Simulation summary

When the second transition state in the aqueous oxidation of the Si-Ge bond of SiH(SiH3)2-GeH3 (a cluster model of SiGe) by HO2⁻ (3 further explicit waters, etchant at 1 mol/L, multistep oxidation; at this point: Ge-O forms, Si-Ge breaks, O-O breaks and H transfer) is calculated with B3LYP-D4/C-PCM, the internuclear distance of the scissile Si–Ge bond to the leaving group is 2.585 Å and the magnitude of the imaginary frequency ν‡ is 290 cm-1.

When the reaction Mo(C6H6)* → Mo* + C6H6* on Mo(110) precovered with 4.5 CN per nm² (A = 1.12 nm²) is calculated with optB88-vdW//rev-vdW-DF2 (remark: the same calculation in rev-vdW-DF2 missed its lab check on clean surfaces' barriers; the layer rearranges into a higher form than its reference, and a lower one may exist; only an estimate, as no saddle converged), the transition-state energy relative to the adsorbed reactant is 2.43 eV and the transition-state energy relative to the separately adsorbed products is 1.89 eV.

When a Zn atom (neighbours O at 1.94, 1.94, 2.00 and 2.14 Å; nearest metal Zn at 2.90 Å; 3.81 Å from the defect) at interstitial H (charge +1; as a hydroxyl; nearest metals Zn at 2.3 Å, Zn at 2.4 Å, Zn at 2.4 Å, Zn at 2.6 Å and Zn at 2.6 Å) in amorphous In-Zn-O with In:Zn = 1:3 is calculated with LAK on r2SCAN geometries (remark: such values missed their lab check; a learned potential made the glass), the ⁶⁷Zn C_Q is 39.2 MHz and the ηQ is 0.44.

When dissociative ionization of gaseous SnFBr3 into SnFBr2 + Br⁺ + 2 e⁻ by electron impact is calculated with ωB97M-V//ωB97X-D3(BJ) (remark: not checked against measurements), the thermochemical threshold at 0 K is 14.62 eV.

We ran rev-vdW-DF2 on cyclo[CH2CH2CH2CH2CH2CH2CH2CH]* → cyclo[CH2CH2CH2CH2CH2CH2CHCH]* + H* on Rh(111) (remark: this method missed its lab check) and found that its transition-state energy relative to the adsorbed reactant is 0.32 eV.

We ran CCSD(T)//ωB97X-D3(BJ) on e + Si2HCl5 → Cl + SiHCl2SiCl2+ + 2e (dissociative ionization, gas phase) (parent molecule: pentachlorodisilane) (remark: not checked against measurements) and found that its thermochemical threshold at 0 K is 12.07 eV.

When wurtzite AlN with 25% B on the cation sublattice, the B atoms occupying only every other basal plane (monodomain state, Al36B12N48 cell at its equilibrium lattice parameters) is calculated with DFT-LDA (remark: not checked against measurements), the e33 is 1.65 C m⁻², the e31 is -0.46 C m⁻², the e15 is -0.33 C m⁻² and the thin-film piezoelectric stress constant e31,f (clamped) is -0.95 C m⁻².

When Re on Si's site in diamond cubic Si (space group Fd-3m) (charge +1, spin 1, about Td symmetry, nucleus: Si with 4 Si at 2.35 to 2.37 Å, 3.88 Å from the atom with the most spin, mean of 12 alike) is calculated with r2SCAN on HSE06 geometries (remark: the isotropic part lacks core polarization), the ²⁹Si isotropic hyperfine coupling constant is -14.5 MHz and the anisotropic ²⁹Si hyperfine constant b (A∥ = a + 2b) is -1.95 MHz.

We ran rev-vdW-DF2//r2SCAN+rVV10 on the etch step (*Ge)2(*GeCl)GeCl + Cl2(g) → (*Ge)2GeCl2 + *GeCl2 (Cl2 breaking the Ge-Ge dimer bond) on Ge(100)-(2×1), with one Cl on each dimer atom (1.28 nm² cell) (remark: not checked against measurements) and found that its pre-reaction adsorption energy, negative for a bound state is -0.16 eV and its energy change from the separated reactants to the product is -1.52 eV.

When NEt3 adsorbed on bare W(110) (not dissociated, surface concentration 0.88E14 cm-2) is calculated with vdW-DF2 (remark: the same calculation in r2SCAN+rVV10 missed its lab check), the binding energy to the surface (negative if bound) is -0.64 eV.

We ran r2SCAN on r2SCAN+rVV10 geometries on an Al atom (in C2H6Al; bonded to 2 C, and to 2 O of the surface) of reacted AlMe3 (split into C2H6Al (on O) and CH3 (on Si)) on a-SiO2 functionalized with OH at 4.1 groups/nm² (coverage 0.69 × 10¹⁴ cm⁻²) (remark: one small patch, and a learned potential made the glass; the surface is metastable, as it has a lower form; other products may be lower) and found that its ground-state Bader charge of Al is 2.36 e, its atoms-in-molecules (AIM) charge on Al with the core vacancy present and its charge counted is 2.56 e and its Bader electrons gained by the adsorbate upon core-hole creation (overestimates the charge transfer) is 0.22.

We ran HSE06 on r2SCAN geometries on a Zn atom (bonded to 4 O; 3.46 Å from the defect) at an O vacancy (charge +2; the missing O was bonded to 1 Ga and 3 Zn; nearest metals Ga at 2.3 Å, Zn at 2.6 Å, Zn at 3.1 Å, Zn at 3.5 Å and Ga at 3.6 Å) in low-density amorphous InGaZnO4 (5.53 g/cm³) (remark: such values missed their lab check; a learned potential made the glass; the sign means little, as η is near 1) and found that its ⁶⁷Zn C_Q is -27.5 MHz.

We ran rev-vdW-DF2 on AlH(N(CH3)3) adsorbed on Al-terminated Al3Ta(110) and found that its Bader charge on the adsorbate (net) is -0.09 e, its Δφ on adsorption at 1.4 nm² per adsorbate is -1.05 eV and its upper end of the adsorbate's harmonic vibrational spectrum is 3043 cm-1.

When an In atom (bonded to 5 O; to 6 O without the defect; 2.82 Å from the defect) at an O vacancy (charge 0; the missing O was bonded to 1 In, 2 Ga and 1 Zn; nearest metals Ga at 1.6 Å, Ga at 1.7 Å, Zn at 1.8 Å, In at 2.8 Å and Ga at 3.2 Å) in amorphous indium gallium zinc oxide with an atomic ratio of In:Ga:Zn = 1:3:6 is calculated with HSE06 on r2SCAN geometries (remark: such values missed their lab check, which had only other elements; a learned potential made the glass; the sign means little, as η is near 1), the ¹¹⁵In quadrupole coupling C_Q (eQV_zz/h) is -355 MHz.

When nitrogen vacancy near the Si3N4/Si(001) interface (interface 1, depth 3.7 Å into a-Si3N4, 3 silicon neighbors) is calculated with HISS (remark: one site in one model; shallow levels aren't counted), the equilibrium charge state at EF = E_VBM of Si is 1 e and the most stable charge state for a Fermi level at the Si conduction-band edge is -1 e.

When the reaction C6H6N* + H* → aniline at a full inhibitor layer of aniline (bound by aniline + OH* → C6H6N* + H2O; 2.7 per nm²) on amorphous TiO2 with 4.1 OH per nm² (1.46 nm² cell) is calculated with r2SCAN+rVV10 (remark: one patch of a glass that a learned potential made), the dTS(H–N) of the bond formed in the reaction is 1.49 Å, the dTS(O–H) of the bond cleaved in the reaction is 1.11 Å, the dTS(N–Ti) of the bond cleaved in the reaction is 2.04 Å, the lower bound for the imaginary normal-mode frequency of the first-order saddle point is 438 cm-1 and the ZPVE contribution to the activation energy is -0.10 eV.

When (O2)_i in a-InGaO (In:Ga = 1:1) (cavity-adjacent position occupied in the 0 charge state by spin-triplet O2, both O atoms uncoordinated by metal) is calculated with HISS (remark: a learned potential made the glass; not checked against measurements, and a related check on crystals missed; one site in one model), the effective correlation energy U_eff is 0.38 eV.

We ran ωB97M-V//ωB97X-D3(BJ) on the gas-phase dissociation MoMeCl5 → MoCl5 + CH3 (remark: not checked against measurements) and found that its D_0 is 0.32 eV.

We ran PBEsol ΔSCF on r2SCAN geometries on a Ta atom (bonded to 5 O at 1.83 to 2.18 Å; 3.3 Å into the amorphous Ta2O5 from the electrode's outer plane) in a stack of sandwich of non-crystalline Ta2O5 between TiN(001) slabs (oxygen content raised by 5.2 atoms per nm²) (remark: atoms' shifts narrowly missed their lab check; one small model of the interface; a final state screened by an electron from the metal, up to 1 eV under the poorly screened one; the shift's zero is unsure by a few tenths of an eV) and found that its Ta 4f core-electron binding energy shift (ΔCEBE), zeroed at the mean for amorphous Ta2O5 lying 3 to 5.5 Å from the metal is -0.15 eV, its Ta 4f ΔBE (initial state only, vs. the a-Ta2O5 average taken 3–5.5 Å from the metal) is 0.06 eV and its ΔBE(Ta 4f) from final-state screening (vs. a-Ta2O5 average at 3–5.5 Å from the metal) is -0.21 eV.

When a (111) slab in vacuum with 5 cation layers cleaved from bulk cubic ZrO2 (space group P-43m) (at -1.5% biaxial strain, bare, held to its symmetry) is calculated with one-shot HSE06 on r2SCAN+rVV10 orbitals and geometries (remark: not checked against measurements; keeps its phase only while its symmetry is held; the k-mesh can miss a band edge), the electron affinity χ of the positively poled surface, referenced to the bulk conduction band minimum is 2.55 eV and the bulk-based EA of the negatively polarized surface is 2.63 eV.

When 6L-WS2 in the AbA-BcB-AbA-BcB-AbA-BcB configuration (sites labeled bottom to top, uppercase for anions and lowercase for cations) is calculated with DFT-LDA (remark: not checked against measurements), the out-of-plane distance between the interfacial atomic planes of layers 1 and 2 from the bottom is 2.934 Å, the out-of-plane distance between the interfacial atomic planes of layers 2 and 3 from the bottom is 2.943 Å, the out-of-plane distance between the interfacial atomic planes of layers 3 and 4 from the bottom is 2.944 Å, the out-of-plane distance between the interfacial atomic planes of layers 4 and 5 from the bottom is 2.943 Å and the out-of-plane distance between the interfacial atomic planes of layers 5 and 6 from the bottom is 2.936 Å.

When bond cleavage in CH3CC* yielding CH2CC* and H* on the Mo/N-terminated (001) facet of β-phase Mo2N is calculated with harmonic transition-state theory on optB88-vdW//rev-vdW-DF2 (remark: the same calculation in rev-vdW-DF2 missed its lab check on barriers), the decadic logarithm of the forward rate coefficient in s⁻¹ at 200 °C is 8.6, the decadic logarithm of the forward rate coefficient in s⁻¹ at 300 °C is 9.2 and the decadic logarithm of the forward rate coefficient in s⁻¹ at 400 °C is 9.6.

When a surface O atom (bonded to 3 Hf, and to Ru of the adsorbate; 1.6 Å below the adsorbate-free surface's top heavy atom) beside the adsorbed product of the step O-H* + Ru(EtCp)(dmpd) → O-Ru(EtCp)* + Hdmpd (dmpd = 2,4-dimethylpentadienyl) on hydroxylated monoclinic HfO2(-111), with 2.3 terminal OH and 2.3 bridging OH per nm² (coverage 0.76 per nm²) is calculated with PBEsol ΔSCF on r2SCAN+rVV10 geometries (remark: its lab check passed, but had no case like this; the product may have lower forms), the O 1s core-electron binding energy (CEBE) from the adsorbate-free substrate's vacuum level on a scale anchored to one measured line is 535.19 eV and the O 1s core-level shift with respect to the substrate line is -0.15 eV.

When the reaction Si-O + H2 → Si-H + H-O of one molecule with one Si-O bond in glassy Si2N2O (TS structure, for one Si–O bond (1.64 Å, Si–O–Si angle 115°) chosen for a low-lying TS, with 1 O and 3 N around the attacked Si and 2 Si around the leaving O) is calculated with r2SCAN+rVV10 (remark: a learned potential made the glass; the attacked bond doesn't fully break), the atoms-in-molecules (AIM) charge on the Si undergoing attack is 3.09 e, the Bader charge of the leaving oxygen is -1.54 e, the QTAIM charge of the molecule's attacking H atom is -0.59 e and the QTAIM charge of the transferred H atom is 0.51 e.